Calculated properties

Compound & System & Theory & Remark & Result \\
\hline
gaseous SiMe2(SH) & name: dimethyl(sulfanyl)silicon & CCSD(T)//ωB97X-D3(BJ) & not checked against measurements & vertical IE 7.37 eV; AIE 6.31 eV; vertical electron affinity (VEA) 0.68 eV; EA_ad 1.46 eV; anion vertical detachment energy 2.16 eV \\
gaseous WOF4(AsH3) & name: (arsine)tetrafluorooxotungsten & ωB97M-V//ωB97X-D3(BJ) & not checked against measurements & vertical IE 11.29 eV; AIE 9.70 eV; vertical electron affinity (VEA) 1.60 eV; EA_ad 2.25 eV; anion vertical detachment energy 2.87 eV \\
gaseous W(CO)3(PH3) & name: tricarbonyl(phosphine)tungsten & ωB97M-V//ωB97X-D3(BJ) & not checked against measurements & vertical IE 7.45 eV; vertical electron affinity (VEA) 1.29 eV; EA_ad 1.41 eV; anion vertical detachment energy 1.50 eV \\
gaseous YI2 & name: yttrium diiodide & PBE0-D3(BJ)//ωB97X-D3(BJ) & not checked against measurements & vertical IE 6.50 eV; AIE 6.42 eV; EA_ad 1.58 eV \\
gaseous WO2Me2 & name: dimethyldioxotungsten & r²SCAN-D4//ωB97X-D3(BJ) & not checked against measurements & vertical IE 10.62 eV; AIE 10.20 eV; vertical electron affinity (VEA) 0.54 eV; EA_ad 1.03 eV; anion vertical detachment energy 1.71 eV \\
gaseous InCl3(AsH3) & name: (arsine)trichloroindium & CCSD(T)//ωB97X-D3(BJ) & not checked against measurements & vertical IE 10.99 eV; vertical electron affinity (VEA) 0.53 eV; adiabatic EA (anion relaxes to weakly associated fragments) 1.96 eV; negative-ion vertical detachment energy (ion made up of loosely held fragments) 3.49 eV \\
gaseous GeH2F2 & name: difluorogermane & ωB97M-V//ωB97X-D3(BJ) & - & vertical IE 12.85 eV \\
gaseous MoO2Cl & name: chlorodioxomolybdenum & CCSD(T)//ωB97X-D3(BJ) & not checked against measurements & vertical IE 9.50 eV; AIE 9.29 eV; vertical electron affinity (VEA) 2.14 eV \\